Calculated properties

PtNiGeSi(100) slab (space group Pmn2₁), 3.5 Å thick film / PBEsol / surface energy 1.36 J/m2
gold(III) oxide(010) slab (space group Fdd2), 6.4 Å thick film / SevenNet-l3i5 (machine-learned potential) / surface energy 0.86 J/m2
VSiC₂(11-20) slab (space group P3m1), 7.8 Å thick film / PET-OMat-S (machine-learned potential) / surface energy 2.16 J/m2
Sn2S3Te (space group Imm2), (110) surface, 5.4 Å film / PBE / surface energy 0.21 J/m2